At the DFT (PBEsol) level, the neutral point defect V_Ta (next to 4 As and 2 P) in Ta2AsP (Imm2) (supercell size: 36 atoms, reference: pure elements) shows an E_f of 3.73 eV.